| Crystal | Symmetry | Case | Functional | Remark | Pair interaction energy E_int (negative values indicate attraction) [eV] |
|---|---|---|---|---|---|
| SnBGe10 | P1, #1 | near configuration | DFT-r2SCAN | doubtful | 0.187 |